Simulation summary

- thermal ALD of Rh on Rh(211) using CpRh(COD) and NH3, doses: 10 Pa for 2 s then 100 Pa for 10 s, with 5 s purges, cod: 1,5-cyclooctadiene: a mean-field microkinetic model on optB88-vdW//rev-vdW-DF2 (worse than guessing on published processes) (remark: this model missed its lab check; every site acts as a step edge in the model; the precursor already loosens a ligand as it lands; the model has no sink for the precursor's carbon, so any that stays limits growth; no growth of Rh, with solid C favoured; that may be false, as this functional puts deposition too far uphill; may be a numerical spike) net Rh atom uptake per ALD cycle at 300 °C 0.027 atoms/nm²
- amorphous Si3N4 with 4.3 NH2 and 4.3 NH per 100 Å² of surface, WCl5 adsorbed on a full inhibitor layer of acetylacetone (enol) (bound by Hacac + NH2* → C5H7O2* + NH3; 3.4 per nm²), less one molecule per cell,, cell footprint 1.16 nm², gas pressure set to 10 Pa: transition-state theory on HSE06-D3(BJ)//r²SCAN+rVV10 (remark: not checked against measurements; one patch of a glass that a learned potential made; the slab has a lower form; with estimated vibrations) log10(equilibrium coverage) of the molecularly adsorbed species at 400 °C, as a fraction of sites and with reactions neglected -2.6
- Ti5Si3 in P63/mcm, Au on Si's site: PBEsol on r²SCAN geometries (remark: not checked against measurements) defect formation energy of dissolved Au, chemical potentials fixed by bulk Au and bulk Si 1.66 eV
- RP-structured Sr2TiO4, (001) film clamped to the lattice of SrMoO3, space group Fmm2, the ideal Ruddlesden-Popper cell's axes a ≤ b, single domain at 0 K and fixed strain: r²SCAN+rVV10 with PBEsol's Born charges and ε∞ (remark: this method missed its lab check; functionals disagree on how polar it is; the cell is polar, so this may be a frozen ferroelectric's response) mean static relative permittivity 427, out-of-plane ε(0) 17.0, static dielectric constant along a 630, εb(0) 630, c-axis static dielectric constant 17.0
- amorphous SiOCN with 11% H (modelled as Si40O40N18C10H14), reaction Si-N + HF → Si-F + H-N of one molecule with one Si-N bond, at one 1.72 Å bond picked as typical, with the attacked Si bonded to 2 O and 2 N, and the leaving N to 3 Si at angles of 118° and 118° to the bond: r²SCAN+rVV10 (remark: the glass is a bond-switching model) change in zero-point energy on forming the prereaction complex from the gas-phase molecule and the empty glass 0.07 eV
- bulk SiGe (F-43m) in which 3.7% of the germanium sites are occupied by carbon (impurity density 8.7×10²⁰ cm⁻³), non-SOC calculation, ordered alloy host at its undoped r2SCAN lattice constants, periodic neutral impurity array: TASK on r²SCAN geometries (remark: not checked against measurements) M_rms·V_cell for dopant scattering of electrons (q = 1.07 Å⁻¹, states 0.12 eV from Ec) 52 eV Å³
- amorphous In-Ga-Zn-O (In:Ga:Zn = 1:3:2), O atom (bonded to 2 Ga and 2 Zn; 3.21 Å from the defect) at an O vacancy (charge 0; the missing O was bonded to 1 In, 1 Ga and 2 Zn; nearest metals Ga at 1.4 Å, Zn at 1.4 Å, In at 2.5 Å, Zn at 2.7 Å and Zn at 3.4 Å): r2SCAN meta-GGA (remark: not checked against measurements; a learned potential made the glass; with the core hole its sign may differ) initial-state O 1s core-level binding energy shift relative to the O average in the defect-free film 0.52 eV, initial-state ΔBE(O 1s) vs. the same atom without the defect -0.24 eV
- reaction OsF5(g) + e⁻ → OsF4(g) + F⁻(g): ωB97M-V//ωB97X-D3(BJ) (remark: not checked against measurements; a ground state's spin is unsure) thermochemical threshold Eth(0 K) -0.23 eV
- interstitial C atom at the asymmetric 53° (12 -10 -2 3)/(-4 -6 10 13) GB in hcp Ru, site ranked 24 of 123 by stability with a machine-learned interatomic potential (1 = most stable), 0.77 solute atoms/nm²: DFT (PBEsol) (remark: not checked against measurements) ΔE_seg (reference: solute at its most stable site in bulk Ru, negative = favourable) -0.79 eV
- amorphous In-Ga-Zn oxide (In:Ga:Zn = 4:1:1), In atom (bonded to 6 O; 3.28 Å from the defect) at an O vacancy holding one H (charge -1; as H on metal; the missing O was bonded to 2 In and 1 Ga; nearest metals In at 1.7 Å, In at 1.8 Å, In at 2.1 Å, In at 3.0 Å and In at 3.6 Å): r2SCAN meta-GGA (remark: such values missed their lab check, which had only other elements; a learned potential made the glass; it may ionize in a larger cell; metals trap two of the electrons, and in HSE06 such forms are almost never as stable as charge +1; the sign means little, as η is near 1) C_Q(¹¹⁵In) 217 MHz, quadrupolar asymmetry 0.92
- amorphous In-Ga-Zn-O (In:Ga:Zn = 2:1:3), O atom (bonded to 2 In, 1 Ga and 1 Zn; 3.91 Å from the defect) at an O vacancy holding one H (charge -1; as H on metal; the missing O was bonded to 1 In, 1 Ga and 2 Zn; nearest metals In at 1.9 Å, Ga at 1.9 Å, Zn at 2.4 Å, Zn at 2.4 Å and Zn at 3.4 Å): HSE06 on r²SCAN geometries (remark: such values missed their lab check; a learned potential made the glass; it may ionize in a larger cell; metals trap two of the electrons, and in HSE06 such forms are almost never as stable as charge +1) ¹⁷O C_Q 1.56 MHz
- gas-phase dissociative electron attachment e⁻ + GaH3(SMe2) → GaH2(SMe2) + H⁻: ωB97M-V//ωB97X-D3(BJ) (remark: not checked against measurements) thermochemical threshold Eth(0 K) 2.73 eV
- bare TiN(100), MoCl5 adsorbed on a full inhibitor layer of pyrrole (bound by pyrrole → C4H4N* + ½ H2; 3.9 per nm²), 1.78 nm² cell: r²SCAN+rVV10 (remark: not checked against measurements) adsorption energy for molecular (undissociated) adsorption, negative if favorable -2.27 eV
- zinc-blende GeSi in F-43m, Al at an interstitial site (Al_i), ordered cell, defect charge +1, defect density 1e20 cm⁻³, scattering by free carriers not included: PBEsol (partly with r²SCAN force constants) + T-matrix and Boltzmann transport (remark: the same calculation in r2SCAN missed its lab check on dopants that give free carriers; from a small supercell, whose images affect the defect strongly; the real, disordered material conducts heat much less well) lattice contribution to the thermal conductivity at 200 K 89.7 W/(m K), lattice contribution to the thermal conductivity at 400 K 48.2 W/(m K), lattice contribution to the thermal conductivity at 600 K 33.8 W/(m K)
- Cu substituting for Sc at the coincidence interface of Al3Sc(111) with N-terminated TiN(111), one solute atom per 0.87 nm², matched at 1:4 surface cells, rotated by 0°, TiN strained by -3.4% and -3.4%: DFT (PBEsol) (remark: the same calculation in r2SCAN missed its lab check; an idealized interface, with no sites tried inside the TiN; the conductor would break within itself first) Rice-Wang embrittlement energy per solute atom, signed negative for embrittlers and positive for cohesion enhancers, solute ending up on the Al3Sc fracture surface -0.06 eV
- interstitial H in amorphous InGaZnO4, charge -1, as a hydroxyl whose O is bonded to Zn at 2.04 Å, In at 2.29 Å, In at 2.45 Å, with the next O 1.78 Å from H: r2SCAN meta-GGA (remark: a learned potential made the glass; this method's wavenumbers just missed their lab check) harmonic O–H bond-stretching wavenumber 3322 cm-1, O–H bond distance 0.986 Å, Bader charge of the hydrogen atom 0.61 e